DFT results

At the ωB97X-D3(BJ) level, the gas-phase ligand exchange Ga(CH3)3 + SiCl(CH3)3 → Ga(CH3)2Cl + Si(CH3)4 shows a reacting Ga-C bond length in reactant 1 of 1.97 Å, a Ga–C Mayer bond order in the first reactant (reacting bond) of 1.03, a Hirshfeld stockholder charge of the first reactant's gallium atom of 0.52 e, a length of the silicon–chlorine bond that reacts in the second reactant of 2.08 Å, a Mayer bond order of the reacting Si-Cl bond in the second reactant of 1.09 and a Hirshfeld partial charge on the Si atom of the second reactant of 0.39 e.